PBEsol run on AlGaSc in P4/nmm finished: C33 = 190.3 GPa, C44 = 40.13 GPa, orientationally averaged unscreened plasma frequency = 4.111 eV, intraband plasma energy for polarisation parallel to the c axis = 3.176 eV, orientationally averaged ρλ figure of merit = 12.91 10⁻¹⁶ Ω m², product of resistivity and electron mean free path in the ab plane = 11.16 10⁻¹⁶ Ω m²
PBEsol run on Al5RuTaTi in P4/mmm finished: C33 = 230.8 GPa, C44 = 90.19 GPa, Poisson's ratio (Voigt–Reuss–Hill average) = 0.285
r²SCAN run on AuLiRh6Pt4 in I4/mmm finished: C33 = 293.3 GPa, C44 = 123.3 GPa, Poisson's ratio (Voigt–Reuss–Hill average) = 0.309, polycrystalline longitudinal sound velocity = 4.787 km s⁻¹, aggregate shear-wave velocity VS = 2.518 km s⁻¹, Debye characteristic temperature from elastic data = 344.4 K
PBEsol run on NbZrHf2N4 in P3m1 finished: C33 = 555.8 GPa, C44 = 134.2 GPa, Poisson's ratio (Voigt–Reuss–Hill average) = 0.260, polycrystalline longitudinal sound velocity = 6.786 km s⁻¹, aggregate shear-wave velocity VS = 3.866 km s⁻¹, Debye characteristic temperature from elastic data = 571.1 K
PBEsol run on ordered Hf0.75Zr0.25N in P4/mmm finished: C33 = 608.4 GPa, C44 = 122.5 GPa, Poisson's ratio (Voigt–Reuss–Hill average) = 0.253, polycrystalline longitudinal sound velocity = 6.384 km s⁻¹, aggregate shear-wave velocity VS = 3.670 km s⁻¹, Debye characteristic temperature from elastic data = 537.5 K
HSE06 run on Ag4SrP2 in R-3m finished: C33 = 99.40 GPa, C44 = 24.18 GPa, Poisson's ratio (Voigt–Reuss–Hill average) = 0.327, polycrystalline longitudinal sound velocity = 3.898 km s⁻¹, aggregate shear-wave velocity VS = 1.978 km s⁻¹, Debye characteristic temperature from elastic data = 243.2 K
PBE0+SOC run on In4RbI5 in I4/m finished: C33 = 30.99 GPa, C44 = 2.30 GPa, Poisson's ratio (Voigt–Reuss–Hill average) = 0.324
PBEsol run on CsRbCd2Bi2 in P4mm finished: C33 = 22.10 GPa, C44 = 5.80 GPa, Poisson's ratio (Voigt–Reuss–Hill average) = 0.277, polycrystalline longitudinal sound velocity = 2.135 km s⁻¹, aggregate shear-wave velocity VS = 1.185 km s⁻¹, Debye characteristic temperature from elastic data = 118.5 K
PBEsol run on RuTa3N4 in P-3m1 finished: C33 = 769.2 GPa, C44 = 194.6 GPa, Poisson's ratio (Voigt–Reuss–Hill average) = 0.274, polycrystalline longitudinal sound velocity = 6.513 km s⁻¹, aggregate shear-wave velocity VS = 3.635 km s⁻¹, Debye characteristic temperature from elastic data = 552.0 K
r²SCAN run on AlMg3B8 in P6/mmm finished: C33 = 338.0 GPa, C44 = 67.64 GPa, Poisson's ratio (Voigt–Reuss–Hill average) = 0.178, polycrystalline longitudinal sound velocity = 11.13 km s⁻¹, aggregate shear-wave velocity VS = 6.963 km s⁻¹, Debye characteristic temperature from elastic data = 1090 K
PBEsol run on SrY3Zn2 in P4/mmm finished: C33 = 58.73 GPa, C44 = 24.99 GPa, orientationally averaged unscreened plasma frequency = 2.816 eV, intraband plasma energy for polarisation parallel to the basal plane = 3.275 eV, intraband plasma energy for polarisation parallel to the c axis = 1.526 eV, orientationally averaged ρλ figure of merit = 15.63 10⁻¹⁶ Ω m²
PBEsol run on TiTa2B6 in P6/mmm finished: C33 = 505.1 GPa, C44 = 261.0 GPa, Poisson's ratio (Voigt–Reuss–Hill average) = 0.181, polycrystalline longitudinal sound velocity = 7.960 km s⁻¹, aggregate shear-wave velocity VS = 4.967 km s⁻¹, Debye characteristic temperature from elastic data = 788.8 K